Calculated properties

According to LDA, niobium carbide (space group F4̄3m) has an elastic constant C44 of 69.50 GPa.